First-principles data

[r²SCAN] normal Zn-O bond near the interface of a-HfO₂ on a-InGaZn₄O₇, 1.9 Å into the amorphous InGaZn4O7 from interface 2, total charge 0, reaction: Zn-O + H2O → Zn-OH + H-O (remark: one path at one site in one model; the top is that of the reactants' approach, before the bond breaks; not checked against measurements): transition-state energy relative to the isolated neutral site and gas-phase H₂O = 0.27 eV
[HISS] an O vacancy near the interface of SiO2 on Ge(001), 0.5 Å into the amorphous SiO2 from interface 1, total charge 0, reaction: Si-Ge + H2O → Si-OH + H-Ge (remark: one path at one site in one model; may include a change elsewhere in the stack; more than one step, with one saddle converged; not checked against measurements): transition-state energy relative to the isolated neutral site and gas-phase H₂O = 0.79 eV
[r2SCAN+rVV10] O-vacancy defect near the SiO₂/Si(001) interface, structure 3, 0.9 Å into the Si from interface 1, total charge 0, reaction: Si-Si + H2O → Si-OH + H-Si (remark: one path at one site in one model; the bonds that change differ from those named; not checked against measurements): transition-state energy relative to the isolated neutral site and gas-phase H₂O = 0.03 eV, relative energy of the final state (zero: separated neutral site and H₂O gas molecule) = -1.39 eV
[RPBE] V_O defect in the interface region of GeO₂ on Ge(001), 5.1 Å into the amorphous GeO2 from interface 2, total charge 0, reaction: Ge-Ge + H2O → Ge-OH + H-Ge (remark: one path at one site in one model; may include a change elsewhere in the stack; the top is that of the reactants' approach, before the bond breaks; not checked against measurements): transition-state energy relative to the isolated neutral site and gas-phase H₂O = 0.53 eV